Simulation summary

OH-terminated α-quartz SiO2(0001) (geminal silanols, 9.7 OH/nm²), etch step (*O)2SiF2 + Cl2(g) → (*O)SiClF2 + *OCl (Cl2 breaking the Si-O back bond), simulation cell of 1.44 nm² by HSE06-D3(BJ)//r²SCAN+rVV10 with a CCSD(T) cluster correction (remark: r2SCAN+rVV10 missed its lab check on barriers; a lower path may exist) => activation barrier (from the adsorbed state) 3.41 eV, transition-state energy (relative to the separated reactants) 3.09 eV, overall barrier (largest rise from any state to a later one) 3.41 eV
Mo(110) whose terrace holds 3.6 F atoms per nm², etch step *MoOF3 + *F → MoOF4(g) (the Mo is an adatom, and takes F from the terrace), surface area of 1.12 nm² per cell by RPBE//r²SCAN+rVV10 (remark: not checked against measurements; a lower path may exist; other bonds change too; the saddle may be that of another motion) => activation barrier 1.19 eV, reverse barrier (from the adsorbed products) 0.91 eV, overall barrier (largest rise from any state to a later one, desorption included) 2.44 eV
Re(0001) whose terrace holds 3.8 Cl atoms per nm², etch step *ReCl4 + *Cl → ReCl5(g) (the Re is an adatom, and takes Cl from the terrace), surface area of 1.05 nm² per cell by r²SCAN+rVV10 (remark: not checked against measurements; a higher saddle may lie on the way) => activation barrier 0.73 eV, reverse barrier (from the adsorbed products) 0.22 eV
pristine Pt(111), reaction MoOF4 → MoOF3* + F*, A = 1.07 nm² per cell by optB88-vdW//r²SCAN+rVV10 (remark: r2SCAN+rVV10 missed its lab check on barriers; its electronic state is in doubt) => activation barrier (from the adsorbed state) 0.94 eV, transition-state energy (relative to the separated reactants) 0.41 eV
non-crystalline Si3N4 with 4.3 surface NH2 and 4.3 surface NH per square nanometer, reaction NH2* + imidazole → N2C3H3* + NH3, A = 1.16 nm² per cell by optB88-vdW//r²SCAN+rVV10 (remark: r2SCAN+rVV10 missed its lab check on barriers; its edge-sharing tetrahedra may be unusually reactive; one patch of a glass that a learned potential made; other bonds change too; the slab has a lower form) => activation barrier (from the adsorbed state) 1.63 eV, transition-state energy (relative to the separated reactants) 0.63 eV
Si(100)-(2×1), with one Cl on each dimer atom, etch step (*Si)2(*SiCl)Si• + SF6(g) → (*Si)2(*SiCl)SiF + SF5(g) (the dangling bond taking F from SF6), 1.18 nm² cell by RPBE//r²SCAN+rVV10 (remark: r2SCAN+rVV10 missed its lab check on barriers; semilocal DFT tends to lower or remove radicals' barriers) => activation barrier (from the adsorbed state) 0.31 eV, transition-state energy (relative to the separated reactants) 0.38 eV, reverse barrier (from the adsorbed products) 2.01 eV, overall barrier (largest rise from any state to a later one, desorption included) 0.38 eV
Cl/Si(001)-(2×1), reaction GeH2(g) + Cl* → GeH2Cl* (insertion in a surface bond) at a surface Ge atom next to Si, A = 2.36 nm² per surface cell by rev-vdW-DF2//r²SCAN+rVV10 (remark: not checked against measurements; a barrierless path may exist) => activation barrier (from the adsorbed state) 0.08 eV, transition-state energy (relative to the separated reactants) -0.46 eV, reverse barrier 1.46 eV, overall barrier (largest rise from any state to a later one) 0.08 eV
pristine W(110), reaction [C4H10O3Si]H* + MoCl5 → [C4H10O3Si]MoCl4* + HCl at a full inhibitor layer of butyltrihydroxysilane (bound by Si(nBu)(OH)3 → SiC4H11O3* + ½ H2; 5.4 per nm²), A = 1.48 nm² per cell by optB88-vdW//r²SCAN+rVV10 (remark: not checked against measurements; from a constrained structure, not a true saddle; the adsorbed precursor is ionized, so this holds only at about one per cell) => activation barrier (from the adsorbed state) 2.51 eV
a-HfO2 with a surface OH coverage of 6.7 per nm², reaction SiH4 → SiH3* + H*, A = 1.19 nm² per cell by optB88-vdW//r²SCAN+rVV10 (remark: r2SCAN+rVV10 missed its lab check on barriers; a higher saddle may lie on the way; one patch of a glass that a learned potential made; other bonds change too; the saddle covers only part of the step) => activation barrier (from the adsorbed state) 0.95 eV, transition-state energy (relative to the separated reactants) 0.51 eV
(111)-oriented germanium in which every top surface atom carries one H atom, etch step (*Ge)3GeH + HF(g) + HF(g) → (*Ge)3GeF + HF(g) + H2(g) (HF replacing H, with a second HF as the proton's relay), simulation cell of 1.25 nm² by rev-vdW-DF2//r²SCAN+rVV10 (remark: r2SCAN+rVV10 missed its lab check on barriers) => activation barrier (from the adsorbed state) 1.02 eV, transition-state energy (relative to the separated reactants) 0.53 eV, reverse barrier (from the adsorbed products) 1.42 eV
clean GaAs(001) β2(2×4), reaction Zn(CH3)2(g) → ZnCH3* + CH3* (dissociative adsorption) at the two atoms of one dimer (bare As and bare As), first-layer dimer, supercell area 2.55 nm² by RPBE//r²SCAN+rVV10 (remark: r2SCAN+rVV10 missed its lab check on barriers; a lower path may exist) => activation barrier (from the adsorbed state) 1.39 eV, transition-state energy (relative to the separated reactants) 1.70 eV, reverse barrier 1.44 eV, overall barrier (largest rise from any state to a later one) 1.70 eV
a-Ta2O5 with a surface OH coverage of 4.7 per nm², reaction OH* + BuPO3H2 → O2P(OH)Bu* + H2O (BuPO3H2 = butylphosphonic acid), A = 1.27 nm² per cell by r²SCAN+rVV10 (remark: this method missed its lab check on barriers; a higher saddle may lie on the way; a lower path may exist; one patch of a glass that a learned potential made; the slab has a lower form) => activation barrier (from the adsorbed state) 0.10 eV, transition-state energy (relative to the separated reactants) -2.18 eV